According to HSE06, Cl on O's site next to Hf on Al's site in α-Al2O3 [R-3c] (charge +1, spin 1/2, about C1 symmetry, nucleus: O with 3 Al at 1.83 to 1.95 Å and 1 Hf at 2.08 Å, 2.08 Å from the atom with the most spin) has a ¹⁷O principal hyperfine coupling constant (smallest in magnitude) of 2.19 MHz, a ¹⁷O principal hyperfine coupling constant (middle by magnitude) of 3.35 MHz, a largest-magnitude principal value of the ¹⁷O hyperfine tensor of -15.3 MHz and a core contribution to the ¹⁷O Fermi contact term of 3.04 MHz.

At the HSE06 level, a nearest-neighbor Y$_{\mathrm{Hf}}$–Y$_{\mathrm{Hf}}$ pair in o-HfO$_{2}$ [Pca2$_{1}$] (charge -1, spin 1/2, about C1 symmetry, nucleus: O with 2 Hf at 2.12 to 2.15 Å, 1 O at 2.37 Å and 1 Y at 2.38 Å, with the most spin) (remark: this charge is never the stable one; the electron may be partly the host's own) shows a ¹⁷O principal hyperfine coupling constant (smallest in magnitude) of 53.9 MHz, a ¹⁷O principal hyperfine coupling constant (middle by magnitude) of 55.2 MHz, a largest-magnitude principal value of the ¹⁷O hyperfine tensor of -258 MHz and a core contribution to the ¹⁷O Fermi contact term of 89.0 MHz.